compound  symmetry  case  method  ionization energy [eV]
K2PdC2  P-3m1  (11-20) surface, 5.2 Å film  DFT-LDA  1.74